{"formula": "YGaS3", "sg": "Cmc2_1", "xc": "r2SCAN+rVV10", "magnetic moment [μ_B/atom]": 0.00}
{"formula": "NaAg4Ga2", "sg": "P4_2/mnm", "xc": "r2SCAN", "magnetic moment [μ_B/atom]": 0.00}
{"formula": "SrTi6O13", "sg": "P-1", "xc": "r2SCANh", "magnetic moment [μ_B/atom]": 0.00}
{"formula": "HfZr4C5", "sg": "I4/m", "xc": "r2SCAN", "magnetic moment [μ_B/atom]": 0.00}